Sn3Ca5Sr2N2 (Cmmm, #65) was studied in DFT-r2SCAN, where its ε2^inter(0.5 eV) equals 11, its ε2^inter(0.75 eV) equals 6.0, its ε2^inter(1 eV) equals 5.1, its ε2^inter(1.25 eV) equals 9.2, its ε2^inter(1.5 eV) equals 16 and its ε2^inter(2 eV) equals 9.9.
Within r2SCAN+rVV10, USr2K3Te6 (C2/m, #12) is found to have a mean net atomic charge of K from Bader analysis of 0.80 e, a mean net atomic charge of Sr from Bader analysis of 1.47 e, a mean net atomic charge of U from Bader analysis of 1.82 e and a mean net atomic charge of Te from Bader analysis of -1.19 e.
Within DFT-r2SCAN, Fe6V7 (R-3m, #166) is found to have a Fe-site Vzz of -1.93 ×10²¹ V/m² and an iron electric field gradient (EFG) asymmetry parameter of 0.01.
Within r2SCAN+rVV10 shifted to the HSE06 gap, KIn(C2O4)2·4H2O (I41/a, #88) is found to have a direct absorption onset at α = 1 μm⁻¹ of 5.58 eV, a calculated energy difference ΔE (absorption onset minus band gap) of 0.10 eV, a direct absorption onset at α = 10 μm⁻¹ of 6.50 eV, a direct contribution to the absorption coefficient at 589 nm of 0.00 per μm and an ideal solar conversion efficiency of a 0.5 micron thick PV cell without phonon-assisted absorption of 0.0 %.
Within DFT-r2SCAN, La6PdZn5 (Cmmm) is found to have a 400–700 nm absorption cross section per volume of a sphere in water in the small-particle limit of 21 μm²/μm³ and a 700–1350 nm absorption cross section per volume of a sphere in water in the small-particle limit of 5.5 μm²/μm³.
InHgS (C2/m, #12) was studied in r2SCAN+rVV10, where its mean net atomic charge of Hg from Bader analysis equals 0.02 e, its mean net atomic charge of In from Bader analysis equals 0.92 e and its mean net atomic charge of S from Bader analysis equals -0.94 e.
Bi2Pt2Pd3 (C2/m, #12) was studied in DFT-HSE06, where its calculated band-gap energy equals 0.00 eV.
Within r2SCAN+rVV10, Cs4OCl2 (C2/m, #12) is found to have an electron effective mass along [010] of 0.41 m_0, an electron effective mass at 15° from [10−1] of 0.42 m_0 and an electron effective mass at 8° from [101] of 0.53 m_0.
Within DFT-r2SCAN, MoZn2 (Fd-3m) is found to have a Mo-site Vzz of 0.00 ×10²¹ V/m², a Zn-site Vzz of 0.39 ×10²¹ V/m², a zinc electric field gradient (EFG) asymmetry parameter of 0.00, a magnitude of e²qQ/h at the Zn site of 1.16 MHz and a highest nuclear quadrupole resonance frequency of zinc of 0.347 MHz.
CuPt4Ni5 (C2/m, #12) was studied in DFT-r2SCAN, where its ⟨V_Bader⟩(Ni) equals 10.2 Å^3, its ⟨V_Bader⟩(Pt) equals 16.6 Å^3 and its ⟨V_Bader⟩(Cu) equals 10.2 Å^3.
Within DFT-r2SCAN, In3PdIr2Y3 (P-62m, #189) (remark: metallic, and in good metals electrons carry most of the heat) is found to have a K/G of 3.06, a speed of sound (longitudinal) of 4.09 km s⁻¹, a shear wave velocity of 1.95 km s⁻¹, a mean sound velocity vm of 2.20 km s⁻¹, a Debye temperature of 236 K and a κ_min of 0.58 W/mK.
ordered Ba0.5Ca0.5O (Pnma, #62) was studied in r2SCAN + spin-orbit coupling, where its spin-orbit-induced spin splitting in the valence band equals 0.00 meV, its linear-in-k valence-band spin-splitting parameter equals 0.00 eV Å, its CB spin splitting equals 0.00 meV and its conduction-band spin-splitting coefficient α equals 0.00 eV Å.